Compound, Symmetry, Case, experimental value, Functional, Result
Ti5Si3, P63/mcm, "Ge substituting for Si, 8.33% Ge", -, DFT (r2SCAN), lattice parameter a 7.457 Å; unit-cell edge length c 5.126 Å; ⟨d⟩ from the doped site to its 11 NNs 2.741 Å; change in average atomic volume 0.364 %
Al2PSb, "R3m, No. 160", -, -, DFT (PBEsol), lattice parameter a 4.101 Å; unit-cell edge length c 20.22 Å
SnGe3SSe3, "Pm, No. 6", -, -, rVV10, lattice parameter a 4.460 Å; b 3.980 Å; unit-cell edge length c 11.35 Å
PbSnSTe, "R3m, No. 160", -, -, DFT (PBEsol), lattice parameter a 4.306 Å; unit-cell edge length c 21.21 Å
MgHfP2, R-3m, "Se substituting for P, 1 in 14", -, DFT (LDA), lattice parameter a 3.674 Å; unit-cell edge length c 18.42 Å; ⟨d⟩ from the doped site to its 6 NNs 2.727 Å; change in average atomic volume 0.620 %
Heusler TiCo2Sn, "Fm-3m, No. 225", "Ni at the Co position (Ni_{Co}), 6.25% Ni doping", -, DFT (PBEsol), lattice parameter a 6.003 Å; ⟨d⟩ from the doped site to its 8 NNs 2.595 Å; change in average atomic volume -0.019 %
Cs2PdPt2Se4, "Fmmm, No. 69", -, -, DFT (r2SCAN), lattice parameter a 6.734 Å; b 11.17 Å; unit-cell edge length c 14.29 Å; theoretical density 6.661 g/cc; average nearest-neighbor distance 2.752 Å; shortest interatomic contact 2.474 Å
TaNbN2, "P31m, No. 157", -, -, DFT (PBE), lattice parameter a 5.234 Å; unit-cell edge length c 5.841 Å; theoretical density 10.85 g/cc; average nearest-neighbor distance 2.091 Å; mean bond length at the Nb site for 3-fold coordination 2.138 Å
LiMg2, "P-3m1, No. 164", "Ag at the Mg position (Ag_{Mg}) (next to 12 Mg), 1/16 substitution", -, DFT (PBEsol), lattice parameter a 3.123 Å; unit-cell edge length c 14.98 Å; ⟨d⟩ from the doped site to its 12 NNs 3.087 Å; change in average atomic volume -2.688 %
ferroelectric lithium niobate, "R3c, No. 161", -, "a = 5.148 Å (trigonal, single crystal), density = 4.7 g/cm³ (point group 3m, single crystal)", DFT (r2SCAN), lattice parameter a 5.130 Å; unit-cell edge length c 13.89 Å; theoretical density 4.654 g/cc; average nearest-neighbor distance 1.913 Å; shortest interatomic contact 1.879 Å
SnGeSb2, "I-42d, No. 122", -, -, DFT (PBEsol), lattice parameter a 8.126 Å; unit-cell edge length c 6.184 Å; theoretical density 7.073 g/cc; average nearest-neighbor distance 2.935 Å; shortest interatomic contact 2.893 Å
Ti2Pt2AlP, R3m, "Au substituting for Pt (next to 1 Al, 3 P and 4 Ti), 1 in 8", -, DFT (PBE), lattice parameter a 4.208 Å; unit-cell edge length c 20.70 Å; ⟨d⟩ from the doped site to its 8 NNs 2.647 Å; change in average atomic volume 1.238 %
vacancy-ordered double perovskite Rb2PtCl6, Fm-3m, -, "a = 9.9 Å (K2PtCl6 type (J1_1)), density = 3.94 g/cm³ (cubic, 291 K)", DFT (PBE), lattice parameter a 10.22 Å; theoretical density 3.604 g/cc; average nearest-neighbor distance 2.630 Å; mean bond length at the Rb site for 12-fold coordination 3.618 Å
BaMgGe, "P4/nmm, No. 129", -, "a = 4.64, c = 7.92 Å (anti-PbFCl type), density = 4.56 g/cm³ (anti-PbFCl type, from cell volume, X-ray)", DFT (PBEsol), lattice parameter a 4.633 Å; unit-cell edge length c 7.812 Å; theoretical density 4.640 g/cc; average nearest-neighbor distance 3.033 Å; shortest interatomic contact 2.833 Å
Al4BAs4Sb, "P1, No. 1", "Be at the Al position (Be_{Al}) (site 1 of 4), 1/12 substitution", -, DFT (PBEsol), lattice parameter a 3.818 Å; b 5.674 Å; unit-cell edge length c 10.48 Å; ⟨d⟩ from the doped site to its 4 NNs 2.370 Å; change in average atomic volume -2.368 %
Sc3In2N5, "Immm, No. 71", -, -, DFT (LDA), lattice parameter a 3.195 Å; b 4.528 Å; unit-cell edge length c 15.88 Å